Calculated properties

| Crystal | Space group | Case | Functional | Remark | Total magnetic moment per atom [μB per atom] |
|---|---|---|---|---|---|
| Ta2Cr3NbC6 | Pmmm | +1.5% uniaxial strain along [010], other dimensions held | LDA | - | 0.40 |
| TaNbCo4 | #166 | (0001) in-plane biaxial strain of +3% | AM05 | - | 0.22 |
| TiVI6 | #162 | - | LDA (VWN) | - | 0.31 |
| Ni2PBr | #187 | at the lattice parameters of Cu2PBr | rev-vdW-DF2 | - | 0.22 |
| LaCeO3 | #156 | (0001) in-plane biaxial strain of +0.8% | PBEsol+D3(BJ) | - | 0.20 |
| BaFe2HfO6 | R-3c | - | PBE+U | - | 0.00 |
| CaMn2PAs | #156 | at a pressure of 4 GPa | GGA-PBEsol | - | 0.00 |
| NbVO4 | #65 | +2.25% biaxial (001) strain at constant perpendicular cell length | GGA-PBEsol | not the ground state | 0.00 |